Computed values

Task: estimate the LAK on r²SCAN geometries result for an In atom (neighbours O at 2.01, 2.03, 2.05 and 2.14 Å; nearest metal Zn at 2.86 Å; 2.47 Å from the defect) at an O vacancy (charge +2; the missing O was bonded to 1 In, 1 Ga and 2 Zn; nearest metals Zn at 2.1 Å, Zn at 2.3 Å, In at 2.5 Å, Zn at 3.0 Å and Ga at 3.1 Å) in a-InGaZnO4 cooled at a rate of 3 × 10¹² K/s (remark: such values missed their lab check, which had only other elements; a learned potential made the glass; includes a lasting rearrangement of the glass).
Answer: ¹¹⁵In nuclear quadrupole coupling constant (C_Q) 262 MHz and EFG tensor asymmetry 0.53